First-principles data

GaIrTeO6 (P4_2nm), temperature: 300, mass of: Ir, mass: 114.8; Boltzmann equation in r2SCAN, with Ir's mass set to 114.8 (remark: without scattering by electrons); average lattice thermal conductivity at 300 K (BTE, r2SCAN) with the atomic mass of one element changed 23.17 W/m·K; maximum directional κL at 300 K from the r2SCAN phonon Boltzmann transport equation with one element's mass modified 27.46 W/m·K; lattice thermal conductivity along the least conductive direction at 300 K (BTE, r2SCAN, one element's atomic mass modified) 21.03 W/m·K; lattice thermal conductivity anisotropy κ_max/κ_min at 300 K with one element's mass changed (BTE, r2SCAN) 1.31; κ_lat (avg., isotopically pure, 300 K, r2SCAN-BTE, mass of one element modified) 23.57 W/m·K; r2SCAN phonon thermal conductivity in the a direction at 300 K from Boltzmann transport theory with one element's mass artificially altered 21.03 W/m·K
CaO (P63/mmc), temperature: 300, grain: 20, mass of: O, mass: 24.0; Boltzmann equation in r2SCAN, with O's mass set to 24; average lattice thermal conductivity at 300 K (BTE, r2SCAN) with the atomic mass of one element changed 44.97 W/m·K; maximum directional κL at 300 K from the r2SCAN phonon Boltzmann transport equation with one element's mass modified 66.77 W/m·K; lattice thermal conductivity along the least conductive direction at 300 K (BTE, r2SCAN, one element's atomic mass modified) 34.08 W/m·K; lattice thermal conductivity anisotropy κ_max/κ_min at 300 K with one element's mass changed (BTE, r2SCAN) 1.96; κ_lat (avg., isotopically pure, 300 K, r2SCAN-BTE, mass of one element modified) 46.26 W/m·K; mean phonon Γ/ω at 300 K (r2SCAN BTE, atomic mass of one species altered) 0.84 %
BaLa4Si3O13 (P63), temperature: 300, mass of: Ba, mass: 226.0; Boltzmann equation in r2SCAN, with Ba's mass set to 226; average lattice thermal conductivity at 300 K (BTE, r2SCAN) with the atomic mass of one element changed 1.22 W/m·K; maximum directional κL at 300 K from the r2SCAN phonon Boltzmann transport equation with one element's mass modified 1.27 W/m·K; lattice thermal conductivity along the least conductive direction at 300 K (BTE, r2SCAN, one element's atomic mass modified) 1.12 W/m·K; lattice thermal conductivity anisotropy κ_max/κ_min at 300 K with one element's mass changed (BTE, r2SCAN) 1.13; κ_lat (avg., isotopically pure, 300 K, r2SCAN-BTE, mass of one element modified) 1.23 W/m·K; mean phonon Γ/ω at 300 K (r2SCAN BTE, atomic mass of one species altered) 3.61 %
BaW6O12 (R-3), temperature: 300, mass of: Ba, mass: 24.3; Boltzmann equation in r2SCAN, with Ba's mass set to 24.3; average lattice thermal conductivity at 300 K (BTE, r2SCAN) with the atomic mass of one element changed 5.72 W/m·K; maximum directional κL at 300 K from the r2SCAN phonon Boltzmann transport equation with one element's mass modified 7.29 W/m·K; lattice thermal conductivity along the least conductive direction at 300 K (BTE, r2SCAN, one element's atomic mass modified) 4.93 W/m·K; lattice thermal conductivity anisotropy κ_max/κ_min at 300 K with one element's mass changed (BTE, r2SCAN) 1.48; κ_lat (avg., isotopically pure, 300 K, r2SCAN-BTE, mass of one element modified) 5.73 W/m·K; mean phonon Γ/ω at 300 K (r2SCAN BTE, atomic mass of one species altered) 1.45 %
3R-copper aluminum oxide, temperature: 300, mass of: Cu, mass: 27.0; Boltzmann equation in r2SCAN, with Cu's mass set to 27; average lattice thermal conductivity at 300 K (BTE, r2SCAN) with the atomic mass of one element changed 67.26 W/m·K; maximum directional κL at 300 K from the r2SCAN phonon Boltzmann transport equation with one element's mass modified 83.93 W/m·K; lattice thermal conductivity along the least conductive direction at 300 K (BTE, r2SCAN, one element's atomic mass modified) 58.93 W/m·K; lattice thermal conductivity anisotropy κ_max/κ_min at 300 K with one element's mass changed (BTE, r2SCAN) 1.42; κ_lat (avg., isotopically pure, 300 K, r2SCAN-BTE, mass of one element modified) 67.80 W/m·K; mean phonon Γ/ω at 300 K (r2SCAN BTE, atomic mass of one species altered) 1.25 %
SiC7 (P-43m), temperature: 300, grain: 20, mass of: Si, mass: 12.0; Boltzmann equation in r2SCAN, with Si's mass set to 12; average lattice thermal conductivity at 300 K (BTE, r2SCAN) with the atomic mass of one element changed 315.17 W/m·K; maximum directional κL at 300 K from the r2SCAN phonon Boltzmann transport equation with one element's mass modified 315.17 W/m·K; lattice thermal conductivity along the least conductive direction at 300 K (BTE, r2SCAN, one element's atomic mass modified) 315.17 W/m·K; lattice thermal conductivity anisotropy κ_max/κ_min at 300 K with one element's mass changed (BTE, r2SCAN) 1.00; κ_lat (avg., isotopically pure, 300 K, r2SCAN-BTE, mass of one element modified) 332.88 W/m·K; mean phonon Γ/ω at 300 K (r2SCAN BTE, atomic mass of one species altered) 0.10 %
chalcopyrite zinc germanium nitride, temperature: 300, mass of: N, mass: 7.0; Boltzmann equation in r2SCAN, with N's mass set to 7; average lattice thermal conductivity at 300 K (BTE, r2SCAN) with the atomic mass of one element changed 74.10 W/m·K; maximum directional κL at 300 K from the r2SCAN phonon Boltzmann transport equation with one element's mass modified 81.12 W/m·K; lattice thermal conductivity along the least conductive direction at 300 K (BTE, r2SCAN, one element's atomic mass modified) 70.59 W/m·K; lattice thermal conductivity anisotropy κ_max/κ_min at 300 K with one element's mass changed (BTE, r2SCAN) 1.15; κ_lat (avg., isotopically pure, 300 K, r2SCAN-BTE, mass of one element modified) 87.04 W/m·K; mean phonon Γ/ω at 300 K (r2SCAN BTE, atomic mass of one species altered) 0.41 %
aluminum antimonide (F-43m), temperature: 300, mass of: Al, mass: 9.0; Boltzmann equation in r2SCAN+rVV10, with Al's mass set to 9; average lattice thermal conductivity at 300 K (BTE, r2SCAN) with the atomic mass of one element changed 64.87 W/m·K; maximum directional κL at 300 K from the r2SCAN phonon Boltzmann transport equation with one element's mass modified 64.87 W/m·K; lattice thermal conductivity along the least conductive direction at 300 K (BTE, r2SCAN, one element's atomic mass modified) 64.87 W/m·K; lattice thermal conductivity anisotropy κ_max/κ_min at 300 K with one element's mass changed (BTE, r2SCAN) 1.00; κ_lat (avg., isotopically pure, 300 K, r2SCAN-BTE, mass of one element modified) 69.87 W/m·K; mean phonon Γ/ω at 300 K (r2SCAN BTE, atomic mass of one species altered) 0.32 %
gallium antimonate (P2_1/c), temperature: 300, mass of: Sb, mass: 69.7; Boltzmann equation in r2SCAN, with Sb's mass set to 69.7; average lattice thermal conductivity at 300 K (BTE, r2SCAN) with the atomic mass of one element changed 19.44 W/m·K; maximum directional κL at 300 K from the r2SCAN phonon Boltzmann transport equation with one element's mass modified 25.59 W/m·K; lattice thermal conductivity along the least conductive direction at 300 K (BTE, r2SCAN, one element's atomic mass modified) 15.99 W/m·K; lattice thermal conductivity anisotropy κ_max/κ_min at 300 K with one element's mass changed (BTE, r2SCAN) 1.60; κ_lat (avg., isotopically pure, 300 K, r2SCAN-BTE, mass of one element modified) 19.63 W/m·K; mean phonon Γ/ω at 300 K (r2SCAN BTE, atomic mass of one species altered) 1.08 %
BeGeN2 (Pna21), temperature: 300, mass of: Be, mass: 65.4; Boltzmann equation in r2SCAN, with Be's mass set to 65.4; average lattice thermal conductivity at 300 K (BTE, r2SCAN) with the atomic mass of one element changed 56.68 W/m·K; maximum directional κL at 300 K from the r2SCAN phonon Boltzmann transport equation with one element's mass modified 57.94 W/m·K; lattice thermal conductivity along the least conductive direction at 300 K (BTE, r2SCAN, one element's atomic mass modified) 54.45 W/m·K; lattice thermal conductivity anisotropy κ_max/κ_min at 300 K with one element's mass changed (BTE, r2SCAN) 1.06; κ_lat (avg., isotopically pure, 300 K, r2SCAN-BTE, mass of one element modified) 59.42 W/m·K; mean phonon Γ/ω at 300 K (r2SCAN BTE, atomic mass of one species altered) 0.54 %
LiGaGe2N4 (I-42m), temperature: 300, mass of: Li, mass: 24.0; Boltzmann equation in r2SCAN+rVV10, with Li's mass set to 24; average lattice thermal conductivity at 300 K (BTE, r2SCAN) with the atomic mass of one element changed 71.66 W/m·K; maximum directional κL at 300 K from the r2SCAN phonon Boltzmann transport equation with one element's mass modified 71.66 W/m·K; lattice thermal conductivity along the least conductive direction at 300 K (BTE, r2SCAN, one element's atomic mass modified) 71.65 W/m·K; lattice thermal conductivity anisotropy κ_max/κ_min at 300 K with one element's mass changed (BTE, r2SCAN) 1.00; κ_lat (avg., isotopically pure, 300 K, r2SCAN-BTE, mass of one element modified) 79.84 W/m·K; mean phonon Γ/ω at 300 K (r2SCAN BTE, atomic mass of one species altered) 0.52 %
Mg2VO3 (I4/mmm), temperature: 300, mass of: V, mass: 24.3; Boltzmann equation in r2SCAN, with V's mass set to 24.3 (remark: without scattering by spins); average lattice thermal conductivity at 300 K (BTE, r2SCAN) with the atomic mass of one element changed 34.25 W/m·K; maximum directional κL at 300 K from the r2SCAN phonon Boltzmann transport equation with one element's mass modified 38.96 W/m·K; lattice thermal conductivity along the least conductive direction at 300 K (BTE, r2SCAN, one element's atomic mass modified) 24.82 W/m·K; lattice thermal conductivity anisotropy κ_max/κ_min at 300 K with one element's mass changed (BTE, r2SCAN) 1.57; κ_lat (avg., isotopically pure, 300 K, r2SCAN-BTE, mass of one element modified) 36.31 W/m·K; r2SCAN phonon thermal conductivity in the a direction at 300 K from Boltzmann transport theory with one element's mass artificially altered 38.96 W/m·K
lanthanum oxytelluride (I4/mmm), temperature: 300, mass of: O, mass: 32.0; Boltzmann equation in r2SCAN, with O's mass set to 32; average lattice thermal conductivity at 300 K (BTE, r2SCAN) with the atomic mass of one element changed 7.30 W/m·K; maximum directional κL at 300 K from the r2SCAN phonon Boltzmann transport equation with one element's mass modified 9.19 W/m·K; lattice thermal conductivity along the least conductive direction at 300 K (BTE, r2SCAN, one element's atomic mass modified) 3.52 W/m·K; lattice thermal conductivity anisotropy κ_max/κ_min at 300 K with one element's mass changed (BTE, r2SCAN) 2.61; κ_lat (avg., isotopically pure, 300 K, r2SCAN-BTE, mass of one element modified) 7.43 W/m·K; mean phonon Γ/ω at 300 K (r2SCAN BTE, atomic mass of one species altered) 1.18 %
Al3SnGeSb3 (R3m), temperature: 300, mass of: Ge, mass: 28.1; Boltzmann equation in r2SCAN+rVV10, with Ge's mass set to 28.1; average lattice thermal conductivity at 300 K (BTE, r2SCAN) with the atomic mass of one element changed 43.49 W/m·K; maximum directional κL at 300 K from the r2SCAN phonon Boltzmann transport equation with one element's mass modified 46.93 W/m·K; lattice thermal conductivity along the least conductive direction at 300 K (BTE, r2SCAN, one element's atomic mass modified) 36.62 W/m·K; lattice thermal conductivity anisotropy κ_max/κ_min at 300 K with one element's mass changed (BTE, r2SCAN) 1.28; κ_lat (avg., isotopically pure, 300 K, r2SCAN-BTE, mass of one element modified) 46.51 W/m·K; mean phonon Γ/ω at 300 K (r2SCAN BTE, atomic mass of one species altered) 0.20 %
wurtzite-derived Mg2SbN3 (Cmc2_1), temperature: 300, mass of: Sb, mass: 50.0; Boltzmann equation in r2SCAN, with Sb's mass set to 50; average lattice thermal conductivity at 300 K (BTE, r2SCAN) with the atomic mass of one element changed 55.73 W/m·K; maximum directional κL at 300 K from the r2SCAN phonon Boltzmann transport equation with one element's mass modified 64.61 W/m·K; lattice thermal conductivity along the least conductive direction at 300 K (BTE, r2SCAN, one element's atomic mass modified) 48.77 W/m·K; lattice thermal conductivity anisotropy κ_max/κ_min at 300 K with one element's mass changed (BTE, r2SCAN) 1.32; κ_lat (avg., isotopically pure, 300 K, r2SCAN-BTE, mass of one element modified) 58.70 W/m·K; mean phonon Γ/ω at 300 K (r2SCAN BTE, atomic mass of one species altered) 0.44 %
barium aluminum tantalate (Fm-3m), temperature: 300, mass of: Ba, mass: 87.6; Boltzmann equation in r2SCAN, with Ba's mass set to 87.6; average lattice thermal conductivity at 300 K (BTE, r2SCAN) with the atomic mass of one element changed 8.09 W/m·K; maximum directional κL at 300 K from the r2SCAN phonon Boltzmann transport equation with one element's mass modified 8.09 W/m·K; lattice thermal conductivity along the least conductive direction at 300 K (BTE, r2SCAN, one element's atomic mass modified) 8.09 W/m·K; lattice thermal conductivity anisotropy κ_max/κ_min at 300 K with one element's mass changed (BTE, r2SCAN) 1.00; κ_lat (avg., isotopically pure, 300 K, r2SCAN-BTE, mass of one element modified) 8.11 W/m·K; mean phonon Γ/ω at 300 K (r2SCAN BTE, atomic mass of one species altered) 1.80 %
MgZn2O3 (Cmc2_1), temperature: 300, mass of: Mg, mass: 65.4; Boltzmann equation in r2SCAN, with Mg's mass set to 65.4; average lattice thermal conductivity at 300 K (BTE, r2SCAN) with the atomic mass of one element changed 43.58 W/m·K; maximum directional κL at 300 K from the r2SCAN phonon Boltzmann transport equation with one element's mass modified 49.62 W/m·K; lattice thermal conductivity along the least conductive direction at 300 K (BTE, r2SCAN, one element's atomic mass modified) 40.25 W/m·K; lattice thermal conductivity anisotropy κ_max/κ_min at 300 K with one element's mass changed (BTE, r2SCAN) 1.23; κ_lat (avg., isotopically pure, 300 K, r2SCAN-BTE, mass of one element modified) 48.56 W/m·K; mean phonon Γ/ω at 300 K (r2SCAN BTE, atomic mass of one species altered) 0.75 %
LiNbMoS4 (P2/m), temperature: 300, mass of: Li, mass: 1.0; Boltzmann equation in r2SCAN+rVV10, with Li's mass set to 1; average lattice thermal conductivity at 300 K (BTE, r2SCAN) with the atomic mass of one element changed 32.86 W/m·K; maximum directional κL at 300 K from the r2SCAN phonon Boltzmann transport equation with one element's mass modified 49.45 W/m·K; lattice thermal conductivity along the least conductive direction at 300 K (BTE, r2SCAN, one element's atomic mass modified) 3.19 W/m·K; lattice thermal conductivity anisotropy κ_max/κ_min at 300 K with one element's mass changed (BTE, r2SCAN) 15.52; κ_lat (avg., isotopically pure, 300 K, r2SCAN-BTE, mass of one element modified) 35.14 W/m·K; mean phonon Γ/ω at 300 K (r2SCAN BTE, atomic mass of one species altered) 0.75 %
calcite-type AlBO3 (R-3c), temperature: 300, grain: 20, mass of: Al, mass: 58.9; Boltzmann equation in r2SCAN, with Al's mass set to 58.9; average lattice thermal conductivity at 300 K (BTE, r2SCAN) with the atomic mass of one element changed 27.12 W/m·K; maximum directional κL at 300 K from the r2SCAN phonon Boltzmann transport equation with one element's mass modified 27.50 W/m·K; lattice thermal conductivity along the least conductive direction at 300 K (BTE, r2SCAN, one element's atomic mass modified) 26.35 W/m·K; lattice thermal conductivity anisotropy κ_max/κ_min at 300 K with one element's mass changed (BTE, r2SCAN) 1.04; κ_lat (avg., isotopically pure, 300 K, r2SCAN-BTE, mass of one element modified) 27.39 W/m·K; mean phonon Γ/ω at 300 K (r2SCAN BTE, atomic mass of one species altered) 0.82 %
InGa3N4 (P-43m), temperature: 300, mass of: In, mass: 69.7; Boltzmann equation in r2SCAN, with In's mass set to 69.7; average lattice thermal conductivity at 300 K (BTE, r2SCAN) with the atomic mass of one element changed 120.04 W/m·K; maximum directional κL at 300 K from the r2SCAN phonon Boltzmann transport equation with one element's mass modified 120.04 W/m·K; lattice thermal conductivity along the least conductive direction at 300 K (BTE, r2SCAN, one element's atomic mass modified) 120.04 W/m·K; lattice thermal conductivity anisotropy κ_max/κ_min at 300 K with one element's mass changed (BTE, r2SCAN) 1.00; κ_lat (avg., isotopically pure, 300 K, r2SCAN-BTE, mass of one element modified) 138.48 W/m·K; mean phonon Γ/ω at 300 K (r2SCAN BTE, atomic mass of one species altered) 0.20 %
AlMo(BO3)2 (R-3), temperature: 300, mass of: Al, mass: 96.0; Boltzmann equation in r2SCAN, with Al's mass set to 96 (remark: without scattering by spins); average lattice thermal conductivity at 300 K (BTE, r2SCAN) with the atomic mass of one element changed 26.64 W/m·K; maximum directional κL at 300 K from the r2SCAN phonon Boltzmann transport equation with one element's mass modified 28.44 W/m·K; lattice thermal conductivity along the least conductive direction at 300 K (BTE, r2SCAN, one element's atomic mass modified) 23.03 W/m·K; lattice thermal conductivity anisotropy κ_max/κ_min at 300 K with one element's mass changed (BTE, r2SCAN) 1.24; κ_lat (avg., isotopically pure, 300 K, r2SCAN-BTE, mass of one element modified) 27.41 W/m·K; r2SCAN phonon thermal conductivity in the a direction at 300 K from Boltzmann transport theory with one element's mass artificially altered 28.44 W/m·K
Cs3CdGaO4 (P2_12_12_1), temperature: 300, mass of: Cs, mass: 39.1; Boltzmann equation in r2SCAN, with Cs's mass set to 39.1; average lattice thermal conductivity at 300 K (BTE, r2SCAN) with the atomic mass of one element changed 0.86 W/m·K; maximum directional κL at 300 K from the r2SCAN phonon Boltzmann transport equation with one element's mass modified 1.28 W/m·K; lattice thermal conductivity along the least conductive direction at 300 K (BTE, r2SCAN, one element's atomic mass modified) 0.62 W/m·K; lattice thermal conductivity anisotropy κ_max/κ_min at 300 K with one element's mass changed (BTE, r2SCAN) 2.08; κ_lat (avg., isotopically pure, 300 K, r2SCAN-BTE, mass of one element modified) 0.87 W/m·K; mean phonon Γ/ω at 300 K (r2SCAN BTE, atomic mass of one species altered) 5.78 %
Be2PdO3 (P4_2/mmc), temperature: 300, mass of: Pd, mass: 65.4; Boltzmann equation in r2SCAN, with Pd's mass set to 65.4; average lattice thermal conductivity at 300 K (BTE, r2SCAN) with the atomic mass of one element changed 86.54 W/m·K; maximum directional κL at 300 K from the r2SCAN phonon Boltzmann transport equation with one element's mass modified 112.76 W/m·K; lattice thermal conductivity along the least conductive direction at 300 K (BTE, r2SCAN, one element's atomic mass modified) 34.12 W/m·K; lattice thermal conductivity anisotropy κ_max/κ_min at 300 K with one element's mass changed (BTE, r2SCAN) 3.30; κ_lat (avg., isotopically pure, 300 K, r2SCAN-BTE, mass of one element modified) 93.09 W/m·K; mean phonon Γ/ω at 300 K (r2SCAN BTE, atomic mass of one species altered) 0.31 %
Be2Si2C3 (I-4m2), temperature: 300, grain: 20, mass of: Be, mass: 14.0; Boltzmann equation in r2SCAN+rVV10, with Be's mass set to 14; average lattice thermal conductivity at 300 K (BTE, r2SCAN) with the atomic mass of one element changed 64.13 W/m·K; maximum directional κL at 300 K from the r2SCAN phonon Boltzmann transport equation with one element's mass modified 70.99 W/m·K; lattice thermal conductivity along the least conductive direction at 300 K (BTE, r2SCAN, one element's atomic mass modified) 50.41 W/m·K; lattice thermal conductivity anisotropy κ_max/κ_min at 300 K with one element's mass changed (BTE, r2SCAN) 1.41; κ_lat (avg., isotopically pure, 300 K, r2SCAN-BTE, mass of one element modified) 65.24 W/m·K; mean phonon Γ/ω at 300 K (r2SCAN BTE, atomic mass of one species altered) 0.75 %
Sr2EuMgSi2O8 (P2_1/c), temperature: 300, mass of: Eu, mass: 87.6; Boltzmann equation in r2SCAN, with Eu's mass set to 87.6 (remark: without scattering by spins); average lattice thermal conductivity at 300 K (BTE, r2SCAN) with the atomic mass of one element changed 1.66 W/m·K; maximum directional κL at 300 K from the r2SCAN phonon Boltzmann transport equation with one element's mass modified 1.73 W/m·K; lattice thermal conductivity along the least conductive direction at 300 K (BTE, r2SCAN, one element's atomic mass modified) 1.56 W/m·K; lattice thermal conductivity anisotropy κ_max/κ_min at 300 K with one element's mass changed (BTE, r2SCAN) 1.11; κ_lat (avg., isotopically pure, 300 K, r2SCAN-BTE, mass of one element modified) 1.66 W/m·K; r2SCAN phonon thermal conductivity in the a direction at 300 K from Boltzmann transport theory with one element's mass artificially altered 1.68 W/m·K
MgGa2GeN4 (Pmn21), temperature: 300, mass of: Mg, mass: 70.0; Boltzmann equation in r2SCAN+rVV10, with Mg's mass set to 70; average lattice thermal conductivity at 300 K (BTE, r2SCAN) with the atomic mass of one element changed 85.23 W/m·K; maximum directional κL at 300 K from the r2SCAN phonon Boltzmann transport equation with one element's mass modified 87.20 W/m·K; lattice thermal conductivity along the least conductive direction at 300 K (BTE, r2SCAN, one element's atomic mass modified) 84.15 W/m·K; lattice thermal conductivity anisotropy κ_max/κ_min at 300 K with one element's mass changed (BTE, r2SCAN) 1.04; κ_lat (avg., isotopically pure, 300 K, r2SCAN-BTE, mass of one element modified) 96.96 W/m·K; mean phonon Γ/ω at 300 K (r2SCAN BTE, atomic mass of one species altered) 0.37 %
beryllium silicate (I-42d), temperature: 300, mass of: Si, mass: 72.6; Boltzmann equation in r2SCAN, with Si's mass set to 72.6; average lattice thermal conductivity at 300 K (BTE, r2SCAN) with the atomic mass of one element changed 66.20 W/m·K; maximum directional κL at 300 K from the r2SCAN phonon Boltzmann transport equation with one element's mass modified 67.72 W/m·K; lattice thermal conductivity along the least conductive direction at 300 K (BTE, r2SCAN, one element's atomic mass modified) 65.44 W/m·K; lattice thermal conductivity anisotropy κ_max/κ_min at 300 K with one element's mass changed (BTE, r2SCAN) 1.03; κ_lat (avg., isotopically pure, 300 K, r2SCAN-BTE, mass of one element modified) 68.45 W/m·K; mean phonon Γ/ω at 300 K (r2SCAN BTE, atomic mass of one species altered) 0.34 %
RbTlCdS3 (Cc), temperature: 300, mass of: S, mass: 79.0; Boltzmann equation in r2SCAN+rVV10, with S's mass set to 79; average lattice thermal conductivity at 300 K (BTE, r2SCAN) with the atomic mass of one element changed 0.37 W/m·K; maximum directional κL at 300 K from the r2SCAN phonon Boltzmann transport equation with one element's mass modified 0.44 W/m·K; lattice thermal conductivity along the least conductive direction at 300 K (BTE, r2SCAN, one element's atomic mass modified) 0.25 W/m·K; lattice thermal conductivity anisotropy κ_max/κ_min at 300 K with one element's mass changed (BTE, r2SCAN) 1.72; κ_lat (avg., isotopically pure, 300 K, r2SCAN-BTE, mass of one element modified) 0.37 W/m·K; mean phonon Γ/ω at 300 K (r2SCAN BTE, atomic mass of one species altered) 5.74 %
Ra3La(BO3)3 (R-3), temperature: 300, mass of: Ra, mass: 137.3; Boltzmann equation in r2SCAN, with Ra's mass set to 137.3; average lattice thermal conductivity at 300 K (BTE, r2SCAN) with the atomic mass of one element changed 1.03 W/m·K; maximum directional κL at 300 K from the r2SCAN phonon Boltzmann transport equation with one element's mass modified 1.11 W/m·K; lattice thermal conductivity along the least conductive direction at 300 K (BTE, r2SCAN, one element's atomic mass modified) 1.00 W/m·K; lattice thermal conductivity anisotropy κ_max/κ_min at 300 K with one element's mass changed (BTE, r2SCAN) 1.11; κ_lat (avg., isotopically pure, 300 K, r2SCAN-BTE, mass of one element modified) 1.04 W/m·K; mean phonon Γ/ω at 300 K (r2SCAN BTE, atomic mass of one species altered) 4.90 %
InGa7Se11 (P1), temperature: 300, mass of: In, mass: 10.0; Boltzmann equation in r2SCAN+rVV10, with In's mass set to 10; average lattice thermal conductivity at 300 K (BTE, r2SCAN) with the atomic mass of one element changed 2.48 W/m·K; maximum directional κL at 300 K from the r2SCAN phonon Boltzmann transport equation with one element's mass modified 2.79 W/m·K; lattice thermal conductivity along the least conductive direction at 300 K (BTE, r2SCAN, one element's atomic mass modified) 2.11 W/m·K; lattice thermal conductivity anisotropy κ_max/κ_min at 300 K with one element's mass changed (BTE, r2SCAN) 1.32; κ_lat (avg., isotopically pure, 300 K, r2SCAN-BTE, mass of one element modified) 2.51 W/m·K; mean phonon Γ/ω at 300 K (r2SCAN BTE, atomic mass of one species altered) 1.70 %
orthorhombic zinc silicon nitride (Pna2_1), temperature: 300, grain: 20, mass of: Zn, mass: 28.0; Boltzmann equation in r2SCAN, with Zn's mass set to 28; average lattice thermal conductivity at 300 K (BTE, r2SCAN) with the atomic mass of one element changed 73.23 W/m·K; maximum directional κL at 300 K from the r2SCAN phonon Boltzmann transport equation with one element's mass modified 78.10 W/m·K; lattice thermal conductivity along the least conductive direction at 300 K (BTE, r2SCAN, one element's atomic mass modified) 68.91 W/m·K; lattice thermal conductivity anisotropy κ_max/κ_min at 300 K with one element's mass changed (BTE, r2SCAN) 1.13; κ_lat (avg., isotopically pure, 300 K, r2SCAN-BTE, mass of one element modified) 75.11 W/m·K; mean phonon Γ/ω at 300 K (r2SCAN BTE, atomic mass of one species altered) 0.60 %
V2CrMnSi (R3m), temperature: 300, mass of: Si, mass: 9.0; Boltzmann equation in r2SCAN, with Si's mass set to 9 (remark: without scattering by spins); average lattice thermal conductivity at 300 K (BTE, r2SCAN) with the atomic mass of one element changed 129.81 W/m·K; maximum directional κL at 300 K from the r2SCAN phonon Boltzmann transport equation with one element's mass modified 137.52 W/m·K; lattice thermal conductivity along the least conductive direction at 300 K (BTE, r2SCAN, one element's atomic mass modified) 114.37 W/m·K; lattice thermal conductivity anisotropy κ_max/κ_min at 300 K with one element's mass changed (BTE, r2SCAN) 1.20; κ_lat (avg., isotopically pure, 300 K, r2SCAN-BTE, mass of one element modified) 136.56 W/m·K; r2SCAN phonon thermal conductivity in the a direction at 300 K from Boltzmann transport theory with one element's mass artificially altered 137.52 W/m·K